Q: What does LAK give for Ga4Sb3P (P-43m) (-4.5% uniaxial strain along [111])?
A: The cell volume per atom is 27 Å³ per atom.

Task: estimate the r²SCAN result for ScAlN2 (No. 166).
Answer: cell volume per atom 10 Å³ per atom

Q: What does r²SCAN give for La4CuIn3 (No. 25) (under uniaxial strain of +1% in the [010] direction)?
A: The cell volume per atom is 31 Å³ per atom.

Task: estimate the optPBE-vdW result for SrRu2Ge2 (No. 139).
Answer: cell volume per atom 20 Å³ per atom